Calculated properties

r2SCAN run on amorphous InGaZnO4, Zn atom (bonded to 4 O; 3.51 Å from the defect) at interstitial H (charge +1; as a hydroxyl; nearest metals Zn at 2.4 Å, In at 2.7 Å, In at 2.9 Å, Zn at 2.9 Å and In at 2.9 Å) (remark: not checked against measurements; a learned potential made the glass; includes a lasting rearrangement of the glass; without the cell's charged background, about 0.2 eV higher per unit of positive charge; with the core hole its sign may differ) finished: Zn 1s XPS binding energy shift (initial-state approximation) referenced to the mean of all Zn sites in the defect-free film = 0.03 eV, initial-state Zn 1s core-level binding energy shift relative to the same atom in the defect-free structure = 0.09 eV